First-principles data

compound & symmetry & system & functional & result \\
\hline
PdPtNi$_{2}$V$_{2}$ & Pmm2 & (100) plane strained biaxially by -0.5% & GGA-PBEsol & D(E) averaged from about 0.2 eV below to about 0.2 eV above E$_{F}$ 0.835 states/eV per atom; strain energy E$_{s}$ 0.848 meV per atom; average in-plane stress (σ$_{xx}$ + σ$_{yy}$)/2 (tensile > 0) -2.164 GPa \\
ordered SnS$_{0.5}$Te$_{1.5}$ & Cm & - & optB86b-vdW & D(E) averaged from about 0.2 eV below to about 0.2 eV above E$_{F}$ 0.095 states/eV per atom \\
InB$_{2}$P$_{3}$ & P3m1 & - & WC & D(E) averaged from about 0.2 eV below to about 0.2 eV above E$_{F}$ 0.213 states/eV per atom \\
AuCuCa$_{2}$N & P4/mmm & - & DFT-LDA & D(E) averaged from about 0.2 eV below to about 0.2 eV above E$_{F}$ 0.412 states/eV per atom \\
LuY$_{3}$B$_{4}$ & Cm & - & DFT-LDA & D(E) averaged from about 0.2 eV below to about 0.2 eV above E$_{F}$ 0.664 states/eV per atom \\
Ti$_{2}$Ta$_{2}$CN & P3m1 & - & WC & D(E) averaged from about 0.2 eV below to about 0.2 eV above E$_{F}$ 0.668 states/eV per atom \\
Si$_{5}$C$_{3}$ & R3m & uniaxial strain ε = +2% along [0001] & HSE12s & D(E) averaged from about 0.2 eV below to about 0.2 eV above E$_{F}$ 0.170 states/eV per atom \\
Nb$_{5}$Ge & Cmmm & - & GGA-PBEsol & D(E) averaged from about 0.2 eV below to about 0.2 eV above E$_{F}$ 0.844 states/eV per atom; shear modulus (VRH average) 36.30 GPa; E$_{Hill}$ 102.1 GPa; Drude plasma energy ħω_p averaged over directions 4.053 eV; mean ρ$_{0}$ × λ over crystal directions 11.80 10⁻¹⁶ Ω m²; polycrystalline Poisson's ratio ν (Hill average) 0.407 \\